Calculated properties

an extra Ag atom in silicon-rich hydrogenated amorphous silicon nitride (SiN:H) with 13% H, charge -1, Fermi level at mid-gap, mean over cells' lowest sites / r2SCAN+rVV10 on r2SCAN geometries (remark: not checked against measurements; the glass is a bond-switching model) / solution energy (against bulk Ag) 1.40 eV / solution energy (against a free Ag atom) -1.77 eV
InGaZnO4 (P2/m), Sn on Ga's site next to a vacancy of Ga, with its cations ordered, net spin 1 μB at charge +1 and 2 μB at charge 0, in a metastable form at charge +1 / DD-r2SCAN (remark: may be a broken-symmetry spin state; one charge is never the lowest (negative U); the spin is unsure; from an extrapolated curve; such barriers missed their lab check, and real ones can be far lower) / classical capture barrier from the configuration-coordinate curves (hole capture at charge 0) 0.01 eV
P-substituted ZnSe (F-43m, Se-site dopant fraction 6.25%, dopant concentration 1.4×10²¹ cm⁻³), periodic array of neutral dopants, at the undoped r2SCAN lattice, no spin-orbit coupling / TASK on r2SCAN geometries (remark: the same calculation in HSE06 missed its lab check) / rise of the absorption edge (undoped host with as many holes in rigid bands) 0.425 eV / optical effective mass (undoped host with as many holes in rigid bands) 0.716 m_e / unscreened plasma energy (undoped host with as many holes in rigid bands) 1.63 eV
4H-SiC, chlorine dopant on a carbon site complexed with a beryllium dopant on a silicon site, 4H polytype, charge 0, spin 1/2, on the hexagonal site of C and the quasi-cubic site of Si, about C1 symmetry, nucleus: Cl with 3 Si at 2.21 to 2.50 Å and 1 Be at 2.23 Å, part of the defect, 2.5 Å from the atom with the most spin / PBEsol on HSE06 geometries (remark: the sign means little, as η is near 1) / quadrupole coupling eQVzz/h of ³⁵Cl 16.1 MHz
(CH₃)₂NNH₂* → CH₃N(CH₂)NH₂* + H* on Ru(0001) precovered with 9.8 NH/nm², 1.02 nm² cell / rev-vdW-DF2 (remark: this method missed its lab check on clean surfaces' barriers; the layer rearranges into a higher form than its reference, and a lower one may exist; it binds differently on the clean surface) / energy of the transition state less that on the clean surface, both relative to the gas 1.64 eV
vacancy-compensated Gd-doped Pca2₁ HfO₂, Gd on 6.25% of cation sites and vacancies on 1.56% of O sites, (001) film at -1% biaxial strain, one quasi-random Hf30Gd2O63 cell, uniform polarization reversal with oxygen crossing the cation planes, through Pbcm / DFT (LDA) (remark: not checked against measurements) / switching barrier 157.0 meV per formula unit / energy of the reversed state relative to the start, with the dopants left in place 2.9 meV per formula unit / spontaneous polarization (half the charge switched along c) 66.8 μC/cm²
monoclinic Ga₂O₃, hydrogen interstitial complexed with a titanium dopant on a gallium site, charge +1, spin 1/2, on the Ga site with 6 O at a mean 2.00 Å, about C1 symmetry, nucleus: O with 2 Ga at 1.83 to 1.93 Å and 1 Ti at 1.99 Å, 1.99 Å from the atom with the most spin / hybrid DFT (HSE06) / isotropic ¹⁷O hyperfine coupling a 5.24 MHz / axial ¹⁷O hyperfine coupling b (A∥ = a + 2b) -2.49 MHz / quadrupole coupling eQVzz/h of ¹⁷O -3.88 MHz / field-gradient asymmetry η 0.85 / net spin on the atom (in its Voronoi cell) 0.020 electrons / net s spin on the atom (in its PAW sphere) -0.001 electrons
O-deficient site (V_O) with added N close to the a-ZrO₂/a-Al₂O₃ interface, 0.1 Å into the amorphous Al2O3 from interface 1 / DFT (r2SCAN) (remark: one site in one model; includes a wider rearrangement of the stack; a lower structure may be missing; not checked against measurements) / binding energy (positive if bound) relative to a free N atom (charge +2 before and after) 1.99 eV / binding energy (positive if bound) relative to a free N atom (Fermi level at mid-gap of amorphous ZrO2) 4.19 eV